Computed values

GGA-PBE predicts that CdCoO2 [P4/mmm, No. 123] (remark: not the ground state) has a lowest Γ-point phonon frequency excluding acoustic modes (imaginary reported as negative) of -164.7 1/cm.